We ran PBE0-D3(BJ) on r2SCAN+rVV10 geometries on the reaction Zn-O + HF → Zn-F + H-O of one molecule with one Zn-O bond in amorphous InGaZnO4 (at one 2.05 Å bond picked for a low transition state, with the attacked Zn bonded to 4 O, and the leaving O to 2 Ga and 2 Zn at angles of 99°, 113° and 126° to the bond) (remark: a learned potential made the glass; the molecule falls apart with no barrier) and found that its calculated HOMO–LUMO gap of the product cell at Γ is 3.33 eV.
We ran r2SCAN ΔSCF on r2SCAN+rVV10 geometries on a C atom (in C3H7Cl2Si; bonded to 2 H and 2 C) of the adsorbed product of the step Si-H* + Si(nPr)Cl3 → Si-Si(nPr)Cl2* + HCl on Si(100)-(2×1), with one H on each dimer atom (coverage 0.85 per nm²) (remark: its lab check passed, but had no case like this; the product may have lower forms) and found that its C 1s core-electron binding energy (CEBE) from the adsorbate-free substrate's vacuum level on a scale anchored to one measured line is 289.50 eV.
We ran PBEsol ΔSCF on r2SCAN+rVV10 geometries on an O atom (in a molecule with no bond to the surface; bonded to C and Si; accepting an H bond from O) of intact adsorbed SiMe3(OMe) on amorphous SiO2 with 4.1 OH groups/nm² (coverage 0.69 × 10¹⁴ cm⁻²) (remark: not checked against measurements; one small patch, and a learned potential made the glass; the surface is metastable, as it has a lower form) and found that its core-level O 1s binding-energy shift (relative to O bonded to C and Si in gaseous SiMe3(OMe)) is 0.06 eV.
We ran r2SCAN meta-GGA on an O atom (bonded to 2 In and 1 Ga; 3.88 Å from the defect) at interstitial H (charge -1; as a hydroxyl; nearest metals In at 2.6 Å, In at 2.7 Å, In at 2.8 Å, In at 2.9 Å and In at 3.1 Å) in a-In-Ga-O (cation ratio In:Ga = 3:1) (remark: not checked against measurements; a learned potential made the glass; it may ionize in a larger cell; metals trap two of the electrons, and in HSE06 such forms are almost never as stable as charge +1; without the cell's charged background, about 0.2 eV higher per unit of positive charge; with the core hole its sign may differ) and found that its initial-state ΔBE(O 1s) vs. the O mean in the defect-free film is -0.39 eV and its initial-state O 1s core-level binding energy shift relative to the same atom in the defect-free structure is 0.09 eV.